Calculated properties

cubic double perovskite BYNO(110) surface, 12.0 Å film; r2SCAN+rVV10; EA: 2.59 eV
InGa₃AsPSb₂(010) surface in Cm, no. 8, 4.2 Å film; DFT (PBEsol); EA: 3.78 eV
chalcopyrite magnesium silicon phosphide(110) surface, 16.2 Å film; DFT-LDA; EA: 4.53 eV
In₂AlAs₃ (indium aluminum arsenide) in I4̄m2, no. 119, (100) facet, 6.3 Å film; r2SCAN meta-GGA; EA: 4.61 eV